First-principles data

compound, system, method, remark, "E_seg (atomic layer 9 → 3, negative = favorable) [eV]", segregation energy E(atomic layer 5) − E(atomic layer 9) [eV], segregation energy from the ninth to the seventh atomic layer (negative if favourable) [eV]
"clean GaAs(001)-c(4×4)β, strained by +3.0% in its plane", "neutral Al atom on Ga's site, 1.35 nm² supercell", RPBE//r2SCAN+rVV10, r2SCAN+rVV10 missed its lab check, 0.06, 0.00, 0.01